Calculated properties

1. Zr-Co-Sn compound Zr2Co2Sn, (100)-cut slab, ~11 Å thick, indexed on the ordered crystal's axes: GGA-PBEsol unit-cell parameter a 3.268 Å, cell length b 7.081 Å, mean nearest-neighbour (NN) spacing 2.575 Å, separation of the outermost nuclei along the surface normal 9.105 Å
2. In6P3As2Sb in P1: r²SCAN unit-cell parameter a 6.071 Å, cell length b 7.449 Å, c 8.609 Å
3. hexagonal radium indium phosphide (RaIn2P2) in #194, Pb replacing In, sublattice concentration 1/12: r²SCAN unit-cell parameter a 4.246 Å, c 18.90 Å, average distance from the dopant site to its 4 nearest neighbors 2.835 Å, change in cell volume per atom 1.510 %
4. orthorhombic palladium zinc arsenide (Pd14ZnAs) in #38: r²SCAN unit-cell parameter a 8.921 Å, cell length b 5.788 Å, c 9.236 Å
5. trigonal Ta5Nb5C2N3 in #156, W replacing Ta (site 1 of 5), x_W = 6.67%: r²SCAN unit-cell parameter a 3.113 Å, c 24.38 Å, average distance from the dopant site to its 3 nearest neighbors 2.143 Å, change in cell volume per atom -0.377 %
6. monoclinic scandium hafnium niobium nitride (Sc2Hf3NbN6) in #12: r²SCAN unit-cell parameter a 5.512 Å, cell length b 9.563 Å, c 5.485 Å
7. tetragonal PbSe2 (lead diselenide) in #140, Ti replacing Pb, sublattice concentration 1/8: r²SCAN unit-cell parameter a 6.390 Å, c 7.678 Å, average distance from the dopant site to its 8 nearest neighbors 2.770 Å, change in cell volume per atom -4.243 %
8. orthorhombic W-Mo-Ru-Co compound WMoRu5Co in #38: r²SCAN unit-cell parameter a 4.286 Å, cell length b 5.418 Å, c 9.370 Å
9. IrNiCu2Al4 in Cmm2, Co substituting for Ir, 1 in 4: r²SCAN unit-cell parameter a 5.125 Å, cell length b 7.799 Å, c 5.117 Å, average distance from the dopant site to its 12 nearest neighbors 2.609 Å, change in cell volume per atom -1.239 %
10. monoclinic magnesium mercury telluride (MgHgTe2) in #15, Se replacing Te, sublattice concentration 1/16: r²SCAN unit-cell parameter a 7.516 Å, cell length b 4.997 Å, c 14.10 Å, average distance from the dopant site to its 3 nearest neighbors 2.582 Å, change in cell volume per atom -1.247 %
11. monoclinic Zr3Nb2CN4 in #8, Ti replacing Nb (next to 3 C and 3 N), sublattice concentration 1/6: r²SCAN unit-cell parameter a 5.553 Å, cell length b 3.206 Å, c 13.14 Å, average distance from the dopant site to its 6 nearest neighbors 2.206 Å, change in cell volume per atom -0.570 %
12. tetragonal La-Cu-Zn-Ga compound LaCuZnGa2 in #119, Ni replacing Cu, sublattice concentration 1/5: r²SCAN unit-cell parameter a 4.296 Å, c 10.21 Å, average distance from the dopant site to its 4 nearest neighbors 2.445 Å, change in cell volume per atom -0.463 %
13. L12 PtNi3 in Pm-3m, Re substituting for Pt, 1 in 8: r²SCAN unit-cell parameter a 3.617 Å, average distance from the dopant site to its 12 nearest neighbors 2.524 Å, change in cell volume per atom -0.459 %
14. rhombohedral Ba-Pt-Cu-Zn compound Ba2PtCuZn6 in #166: r²SCAN unit-cell parameter a 6.617 Å, c 17.25 Å
15. monoclinic barium lutetium bismuth oxide (Ba2LuBiO6) in #12: r²SCAN unit-cell parameter a 10.43 Å, cell length b 6.024 Å, c 6.047 Å
16. Ta2CrFe in Fm-3m: GGA-PBEsol unit-cell parameter a 6.070 Å
17. Ti3In in Pm-3m, Au substituting for In, 1 in 8: r²SCAN unit-cell parameter a 4.141 Å, average distance from the dopant site to its 12 nearest neighbors 2.906 Å, change in cell volume per atom -0.907 %
18. monoclinic WMo3S3Se5 in #6, Cl replacing S (site 1 of 3), sublattice concentration 1/6: r2SCAN+D3(BJ) unit-cell parameter a 5.635 Å, cell length b 3.268 Å, c 12.81 Å, average distance from the dopant site to its 3 nearest neighbors 2.524 Å, change in cell volume per atom 0.462 %
19. trigonal scandium nickel boride (ScNi2B) in #153, Ag replacing Ni, sublattice concentration 1/18: r²SCAN unit-cell parameter a 4.869 Å, c 7.164 Å, average distance from the dopant site to its 2 nearest neighbors 2.143 Å, change in cell volume per atom 1.895 %
20. orthorhombic calcium titanium oxide (CaTi2O4) in #63, Sc replacing Ca, sublattice concentration 1/6: r²SCAN unit-cell parameter a 3.059 Å, cell length b 9.680 Å, c 10.02 Å, average distance from the dopant site to its 6 nearest neighbors 2.202 Å, change in cell volume per atom -0.767 %
21. NiV2O6 in C2/c: HSE unit-cell parameter a 9.927 Å, cell length b 8.902 Å, c 5.752 Å, density 3.591 g/cc, mean nearest-neighbour (NN) spacing 1.709 Å, lattice angle β of the conventional cell 111.0 degrees
22. monoclinic AgGaOS in #14: GGA-PBEsol unit-cell parameter a 9.232 Å, cell length b 5.336 Å, c 5.921 Å, density 5.224 g/cc, mean nearest-neighbour (NN) spacing 2.091 Å, lattice angle β of the conventional cell 100.4 degrees
23. epsilon-indium monoselenide, Re replacing Se (site 1 of 2), sublattice concentration 1/16: r2SCAN+rVV10 unit-cell parameter a 4.032 Å, c 16.14 Å, average distance from the dopant site to its 3 nearest neighbors 2.771 Å, change in cell volume per atom -3.565 %
24. InGaTe in P3m1: r²SCAN unit-cell parameter a 4.229 Å, c 5.323 Å, density 6.288 g/cc, mean nearest-neighbour (NN) spacing 2.942 Å, shortest interatomic distance 2.916 Å